Computed values

bare W(110) surface, surface W atom (bonded to 10 W, and to O and C of the adsorbate; 0.1 Å above the adsorbate-free surface's top heavy atom; one of 3 alike) beside intact adsorbed W(CO)6, adsorbate coverage of 0.88 per nm²
functional: r2SCAN on r2SCAN+rVV10 geometries
remark: partly dissociated, with a bond stretched by over 18%; at best metastable, as a reacted form is lower
ground-state partial charge on W from Bader analysis: 0.35 e
QTAIM charge of W in the presence of the core hole, including the hole's charge: -0.20 e
peak-to-peak variation of the initial-state tungsten 4f7/2 shift among like atoms: 0.17 eV